compound; system; theory; remark; result
gaseous Al(Me-amd); name: (N,N'-dimethylacetamidinato)aluminium; r²SCAN-D4//ωB97X-D3(BJ); not checked against measurements; "vertical ionization energy 6.64 eV; adiabatic ionization energy 6.33 eV"
gaseous Pd(allyl)(NH2); name: (allyl)(amido)palladium; r²SCAN-D4//ωB97X-D3(BJ); not checked against measurements; "vertical ionization energy 7.85 eV; adiabatic ionization energy 7.39 eV; vertical electron affinity 0.14 eV; adiabatic electron affinity 0.59 eV; anion vertical detachment energy 0.95 eV"
gaseous Ga(AsH3); name: (arsine)gallium; B2GP-PLYP-D3(BJ)//ωB97X-D3(BJ); not checked against measurements; "vertical ionization energy 5.44 eV; adiabatic ionization energy 5.35 eV; vertical electron affinity 0.20 eV; adiabatic electron affinity 0.34 eV; anion vertical detachment energy 0.38 eV"
gaseous In(NCO)3; name: tris(isocyanato)indium; r²SCAN-D4//ωB97X-D3(BJ); not checked against measurements; "vertical ionization energy 10.25 eV; adiabatic ionization energy 10.27 eV; vertical electron affinity 1.12 eV; adiabatic electron affinity 2.89 eV; anion vertical detachment energy 3.79 eV"
gaseous SiH2Cl2; name: dichlorosilane (DCS); B2GP-PLYP-D3(BJ)//ωB97X-D3(BJ); -; "vertical ionization energy 11.58 eV; adiabatic ionization energy 11.22 eV; adiabatic electron affinity 0.24 eV"
gaseous TeMe(NHMe); name: methyl(methylamido)tellurium; CCSD(T)//ωB97X-D3(BJ); not checked against measurements; "vertical ionization energy 8.00 eV; adiabatic ionization energy 7.40 eV"
gaseous RuCpCl; name: chloro(cyclopentadienyl)ruthenium; r²SCAN-D4//ωB97X-D3(BJ); not checked against measurements; "vertical ionization energy 7.71 eV; adiabatic ionization energy 7.56 eV; vertical electron affinity 0.50 eV"
gaseous AlH(NEtMe); name: (ethylmethylamido)hydridoaluminium; B2GP-PLYP-D3(BJ)//ωB97X-D3(BJ); not checked against measurements; "vertical ionization energy 7.30 eV; adiabatic ionization energy 6.22 eV; vertical electron affinity 0.48 eV; adiabatic electron affinity 0.97 eV; anion vertical detachment energy 1.24 eV"
gaseous As(NCO)3; name: tris(isocyanato)arsine; r²SCAN-D4//ωB97X-D3(BJ); not checked against measurements; "vertical ionization energy 10.14 eV; adiabatic ionization energy 9.67 eV; adiabatic electron affinity 1.72 eV; anion vertical detachment energy 3.62 eV"
gaseous Si3Cl8; name: octachlorotrisilane; PBE0-D3(BJ)//ωB97X-D3(BJ); -; "vertical ionization energy 9.68 eV; adiabatic ionization energy 9.21 eV"
gaseous PbMe; name: methyllead; r²SCAN-D4//ωB97X-D3(BJ); not checked against measurements; "vertical ionization energy 6.86 eV; adiabatic ionization energy 6.85 eV; vertical electron affinity 0.73 eV; adiabatic electron affinity 0.78 eV; anion vertical detachment energy 0.80 eV"
gaseous NHEt; name: ethylaminyl radical; CCSD(T)//ωB97X-D3(BJ); not checked against measurements; "vertical ionization energy 10.32 eV; adiabatic ionization energy (the cation is rearranged) 5.36 eV; vertical electron affinity 0.43 eV; anion vertical detachment energy 0.63 eV"
gaseous ZrCl2(OH)2; name: dichlorodihydroxozirconium; CCSD(T)//ωB97X-D3(BJ); not checked against measurements; "vertical ionization energy 11.38 eV; adiabatic ionization energy 10.65 eV; adiabatic electron affinity 0.47 eV; anion vertical detachment energy 1.67 eV"
gaseous Ti(C5Me5)(OMe)3; name: trimethoxo(pentamethylcyclopentadienyl)titanium; PBE0-D3(BJ)//ωB97X-D3(BJ); not checked against measurements; "vertical ionization energy 7.58 eV; adiabatic ionization energy 6.91 eV; adiabatic electron affinity 0.39 eV; anion vertical detachment energy 0.90 eV"
gaseous Si(CF3)Cl3; name: trichloro(trifluoromethyl)silane; B2GP-PLYP-D3(BJ)//ωB97X-D3(BJ); not checked against measurements; "vertical ionization energy 12.02 eV; adiabatic ionization energy 10.84 eV; anion vertical detachment energy 2.93 eV"
gaseous CH2Cl; name: chloromethyl radical; r²SCAN-D4//ωB97X-D3(BJ); not checked against measurements; "vertical ionization energy 9.04 eV; vertical electron affinity -0.19 eV; anion vertical detachment energy 1.35 eV"